r2SCAN molecular dynamics run on bare m-HfO2(-111) surface, recoil ejection of Hf from the surface, T = 0 K, cell area A = 1.31 nm², E_recoil = 17.38 eV, outward and ⊥ surface, Hf bound to 6 substrate O atoms, height −0.91 Å relative to the topmost atom, single trajectory finished: local magnetic moment in the atomic spheres of the Hf at 143.48 fs = 0.00 Bohr magnetons, local magnetic moment in the atomic spheres of the Hf at 187.42 fs = 0.00 Bohr magnetons, local magnetic moment in the atomic spheres of the Hf at 246.3 fs = 0.00 Bohr magnetons